Computed values

GGA-PBEsol gives monoclinic Zn₅In₂Te₆Se₂ in Cm, monoclinic a reciprocal of the direction-averaged inverse hole effective mass of 0.269 m_e and a mixing enthalpy with respect to I4̄m2 Zn₅In₂Se₈ and I4̄m2 Zn₅In₂Te₈ of 12.63 meV/atom.
HLE17 predicts that tetragonal CsRbAu₂S₄ in P4/m, tetragonal has a reciprocal of the direction-averaged inverse hole effective mass of 1.203 m_e.
r²SCAN predicts that orthorhombic Ga₅Sb₃Se₃ in Pmm2, orthorhombic has a reciprocal of the direction-averaged inverse hole effective mass of 0.205 m_e.
DFT-LDA gives Al2Ga2TeSeS2 in Cm a reciprocal of the direction-averaged inverse hole effective mass of 0.375 m_e and a mixing enthalpy with respect to Cm Ga₄TeSeS₂ and Cm Al₄TeSeS₂ of -9.071 meV/atom.